Calculated properties

We ran ωB97M-V//PBE0-D3(BJ) on gaseous [CoBr2]2 (remark: spin-contaminated; a ground state's spin is unsure) and found that its electronic ground-state spin multiplicity is 1.
When the gas-phase DEA reaction POBr + e⁻ → PBr + O⁻ is calculated with ωB97M-V//ωB97X-D3(BJ) (remark: not checked against measurements), the thermochemical reaction threshold ΔE(0 K) is 5.07 eV.
When scission of surface-bound CH₃C(CH)N into surface-bound CH₃CN and CH on W(110) is calculated with optB88-vdW//rev-vdW-DF2 (remark: the same calculation in rev-vdW-DF2 missed its lab check), the forward barrier Ea,fwd, referenced to the adsorbed reactant is 0.73 eV.
When an O atom (neighbours Ga at 1.80 Å (which has 4 O), Zn at 1.92 Å (4 O), In at 2.09 Å (6 O)) in amorphous InGaZnO4 (cooled at 3 K/ps) (defect-free, quenched sample 2, 1 eV broadening, energy scale calibrated to ZnO's measured peak) is calculated with r²SCAN with half a core hole (remark: not checked against measurements; a learned potential made the glass), the O K-edge XANES peak height (absolute cross section, peak 1 of 3) is 0.89 Mb, the peak absorption cross section at the oxygen K edge (2nd peak out of 3) is 1.10 Mb and the O K-edge absorption cross section at the 3rd of 3 peaks is 0.53 Mb.
When As on Mo's site in 2H-MoS2 [P63/mmc] (with the pure elements as reservoirs) is calculated with hybrid DFT (HSE06) (remark: a hybrid suits this metal reservoir poorly; not checked against measurements), the formation energy (EF = Eg/2) is 5.43 eV, the most stable charge state with the Fermi level at midgap is -1 e, the defect formation energy at the valence band maximum (q = 0) is 5.85 eV, the defect formation energy at the valence band maximum (q = -1) is 6.16 eV and the defect formation energy at the valence band maximum (q = -2) is 7.58 eV.
We ran scalar-relativistic LDA on the isolated neutral Li–Pb diatomic system (head-on approach along the lowest potential curve found, at the stated c.m. energy) (remark: not checked against measurements; lacks spin-orbit coupling, which matters here) and found that its r_min(E = 1 eV) is 1.776 angstrom, its r_min(E = 3 eV) is 1.626 angstrom, its r_min(E = 10 eV) is 1.346 angstrom, its r_min(E = 30 eV) is 1.071 angstrom and its r_min(E = 100 eV) is 0.795 angstrom.
When wurtzite AlN with 8.33% Lu on the cation sublattice ((0001)-oriented film at 0% biaxial strain, single Al₄₄Lu₄N₄₈ special quasirandom structure) is calculated with DFT (r2SCAN) (remark: not checked against measurements), the lattice constant a is 3.160 angstrom and the unit-cell dimension along the c axis is 5.017 angstrom.
When Mo substituting for Si at the coincidence interface of tetragonal MoSi2(110) with two sheets of graphene (1 antisite per 0.71 nm² of interface, 4:13 coincidence of surface cells, twist angle 13.9°, in-plane strains of 2.1% and 1.8% in graphene) is calculated with RPBE+D4 (remark: the same calculation in r2SCAN missed its lab check; an idealized interface, with no sites tried inside the graphene), the Rice-Wang change in the work of separation per antisite atom (negative if embrittling) (antisite atom on the graphene fracture surface) is 7.33 eV.
We ran CCSD(T) with measured sublimation enthalpies and rev-vdW-DF2's formation energy of the solid on the reaction PtCl2(CO)2(g) + 2 SiH3N(CH3)2(g) → PtSi(s) + 2 CH3NCH2(g) + SiCl2(g) + 2 CO(g) + 4 H2(g) and found that its ΔH_298K for the reaction is 1.31 eV.
When interstitial N at the coincidence interface of Si-terminated CoSi2(111) with Ru(0001) (one solute atom per 0.86 nm², matched at 7:13 surface cells, rotated by 5.2°, Ru strained by 2% and 2%) is calculated with DFT (r2SCAN) (remark: this method missed its lab check; an idealized interface, with no sites tried inside the Ru; the conductor would break within itself first), the Rice-Wang strengthening energy per solute atom (positive = strengthening, negative = embrittling), solute remaining on the Ru surface is -2.08 eV and the change in work of separation per unit area (solute on the Ru fracture surface) is -0.39 J/m^2.
When an O atom (bonded to 2 In and 2 Zn at 2.02 to 2.15 Å) in amorphous In-Ga-Zn-O (In:Ga:Zn = 2:1:1) (sample 5, generated by quenching, no defect introduced) is calculated with HSE06 on r²SCAN geometries (remark: such values missed their lab check; a learned potential made the glass), the ¹⁷O C_Q is 1.79 MHz.
When InP:Ge (F-43m, N_Ge = 6.1×10²⁰ cm⁻³, 3.12% of In sites) (periodic doping, neutral charge state, lattice vectors held at pristine r2SCAN+rVV10 values, SOC off) is calculated with DFT (r2SCAN) (remark: not checked against measurements; its carriers are neither clearly free nor bound), the zone-folding-corrected conduction-band group velocity relative to the undoped band's, at the Fermi level that one electron per dopant would give is 0.95, the spectral weight of the unfolded conduction band at the level corresponding to one electron per dopant is 87 %, the proportion of conduction-band wavefunction weight on Ge sites at EF assuming one electron per dopant is 4.4 % and the wavefunction weight of the undoped conduction band on the replaced atom, at the nominal Fermi level for one electron per impurity atom is 1.9 %.
When the aqueous cleavage of the Si-Si bond of Si(OH)3-SiH2BH3⁻ (a cluster model of boron-doped silicon) by F⁻ (3 additional explicit H₂O, etchant at 1 mol L⁻¹, associative reaction path) is calculated with PBE0-D3(BJ)/SMD//B3LYP-D4 (remark: this method missed its lab check; continuum solvation is poor at so high a charge), the Gibbs free energy of activation ΔG‡ at 25 °C for the greatest climb from the reactants or any previously reached minimum is 112.9 kJ/mol and the log₁₀(k_TST/s⁻¹) per bond (25 °C, [etchant] = 1 M) is -7.0.
When an In atom (with a share of the trapped electrons; neighbours O at 2.12, 2.21, 2.22, 2.23 and 2.23 Å; nearest metal Zn at 2.91 Å; 2.06 Å from the defect) at an O vacancy (charge 0; the missing O was bonded to 2 In and 1 Zn; nearest metals In at 1.4 Å, In at 2.1 Å, Zn at 2.2 Å, In at 3.2 Å and Zn at 3.3 Å) in amorphous In-Ga-Zn-O (In:Ga:Zn = 5:1:3) is calculated with HSE06 on r²SCAN geometries (remark: such values missed their lab check, which had only other elements; a learned potential made the glass; the sign means little, as η is near 1), the nuclear quadrupole interaction constant C_Q(¹¹⁵In) is 92 MHz and the quadrupole asymmetry parameter η is 0.92.
We ran DD-r²SCAN on the Li_In defect in ZB indium phosphide (total magnetization (μB): 1 for q = -1, 0 for q = -2) (remark: from an extrapolated curve; such barriers missed their lab check, and real ones can be far lower) and found that its Marcus activation energy for electron capture by the defect in charge state -1 is 1.35 eV, its ΔEb for hole capture, q = -2 (classical, from potential energy curves along the configuration coordinate) is 0.12 eV and its Marcus barrier for hole capture in charge state -2 is 0.06 eV.
We ran PBE0-D3(BJ)//ωB97X-D3(BJ) on the gas-phase DEA reaction SeHI + e⁻ → SeH + I⁻ (remark: not checked against measurements) and found that its thermochemical reaction threshold ΔE(0 K) is -1.18 eV.
When Gd,Ce-codoped m-HfO₂ (P21/c), 12.5% Gd and 6.25% Ce per cation site, compensating V_O on 3.12% of O sites (0 GPa, Hf₂₆Gd₄Ce₂O₆₂ quasirandom supercell, single configuration) is calculated with DFT (r2SCAN), the one third of the trace of the static dielectric tensor at fixed strain is 18.9, the smallest eigenvalue of the static εr tensor at zero strain change is 16.8, the intermediate principal static dielectric constant at constant strain is 18.8 and the largest principal static relative permittivity ε^S is 20.9.
We ran transition-state theory with Eckart tunneling on PBE0-D3(BJ)//ωB97X-D3(BJ) on the gas-phase ligand exchange WF6 + Al(N(CH3)2)3 → W(N(CH3)2)F5 + Al(N(CH3)2)2F (remark: not checked against measurements; overstated, as the saddle lies below the reactants) and found that its decadic logarithm of the reaction rate constant in cm³ per molecule per second at 100 °C in the high-pressure limit is -14.6, its decadic logarithm of the reaction rate constant in cm³ per molecule per second at 200 °C in the high-pressure limit is -14.6, its decadic logarithm of the reaction rate constant in cm³ per molecule per second at 300 °C in the high-pressure limit is -14.7 and its decadic logarithm of the reaction rate constant in cm³ per molecule per second at 400 °C in the high-pressure limit is -14.6.
When Cu [Fm-3m] (in shear on (001) along [110], other stresses relaxed) is calculated with DFT (r2SCAN) (remark: past the first instability in r2SCAN), the minimum eigenvalue of the acoustic tensor at 17.5% shear strain is -9.3 GPa.
We ran HSE06 on r²SCAN geometries on C on N's site at the I1 stacking fault on (0001) in AlN [P63mc] (charge -1) (remark: not checked against measurements) and found that its dopant segregation energy at the site closest to the fault plane, taken from the side of the polar fault with the lower dopant energy, negative values meaning segregation is favored is 0.016 eV and its dopant segregation energy at the most favorable site near the fault, taken from the side of the polar fault with the lower dopant energy, negative values meaning segregation is favored is 0.000 eV.
When Pd on Si's site paired with one Si vacancy in PdSi [Pnma] is calculated with DFT-PBEsol (remark: the same calculation in r2SCAN missed its lab check on diffusion in compounds), the effective formation energy at 300 °C and exact stoichiometry is 2.74 eV.
We ran transition-state theory on r²SCAN+rVV10 (no better than guessing on published processes) on the initial uptake of tricarbonyl(1,3-cyclohexadiene)ruthenium after the inhibitor butylphosphonic acid (100 Pa; a layer with a one-molecule gap in each cell wherever it stays, which leaves SiOCH with none) on clean Ru(0001) vs. methylated amorphous SiO₂ as a proxy for SiOCH, with Si-CH₃ and OH densities of 2.8 and 1.4 nm⁻² (at 10 Pa precursor) (remark: this method missed its lab check on sticking probabilities; first steps on ideal surfaces, not a film's selectivity; one patch of a glass that a learned potential made; the limits are for a further step that takes 1 s or no time; the slab may have a lower form; this approach missed its lab check on selectivity; uptake on Ru(0001) is rough) and found that its lower limit of log10 of the uptake-rate ratio Ru(0001)/SiOCH at 150 °C is -13.7, its lower limit of log10 of the uptake-rate ratio Ru(0001)/SiOCH at 250 °C is -11.4, its orders of magnitude by which uptake on Ru(0001) is faster than on SiOCH at 150 °C, upper limit is -12.7 and its orders of magnitude by which uptake on Ru(0001) is faster than on SiOCH at 250 °C, upper limit is -9.3.
When V_O with added N near the a-SiO₂/a-InGaZnO₄ interface (a-InGaZnO₄ side of interface 1, d = 0.8 Å) is calculated with hybrid DFT (HSE06) (remark: one site in one model; this method missed its lab check), the isotropic O-17 hyperfine coupling constant of the atom with the largest spin density, charge state +3 is -36.1 MHz.
We ran r²SCAN+rVV10 on monoclinic P21/c Hf₀.₅Zr₀.₅O₂ co-doped with Y (6.25%) and Ta (6.25%) on the cation sublattice (lattice-matched to the polar phase's (001) plane under -2% biaxial strain, own minimum-energy orientation, cation disorder from a single Hf₁₄Zr₁₄Y₂Ta₂O₆₄ SQS) and found that its mean qB(Y) is 2.23 e, its mean qB(Hf) is 2.71 e, its mean qB(Zr) is 2.68 e, its mean qB(Ta) is 3.03 e and its mean qB(O) is -1.34 e.